Calculated properties

At the HSE06@PBE level, PbMgF$_{4}$ (Pmn2$_{1}$) shows a computed band gap of 5.84 eV. At the revPBE level, CdZn$_{2}$O$_{3}$ (P3m1) shows a computed band gap of 0.15 eV. At the optB86b-vdW level, HfZr4NbN6 (Cm) (-3% biaxial strain in the (001) plane) shows a computed band gap of 0.00 eV. At the PBEsol level, MoO$_{2}$ (P4$_{2}$/mnm) (lattice fixed to that of HfO$_{2}$) shows a computed band gap of 0.00 eV.